a BaAu(0001) slab (space group P63/mmc) was studied in DFT-PBE, where its surface energy equals 0.50 J/m2.
The (411) surface of Pd8P (space group I4/mmm) was studied in DFT-r2SCAN (remark: perhaps lowered by a distortion), where its surface energy equals 1.17 J/m2.